[Mg(H3SiO4)(OH)(H2O)4] (solvent: water), octahedral, singlet, ligand bound by 1 O, protonated at O ×3; ligand, in any protonation state: silicate / B3LYP-D4/C-PCM with 12 explicit outer waters / average Mg–O(ligand) bond length: 2.041 Å / Mg–water bond distance (avg.): 2.139 Å / mean Mg–OH bond distance: 2.073 Å / total number of HBs donated to the outer solvating waters: 9 / number of HOH···solute hydrogen bonds from the outer waters: 5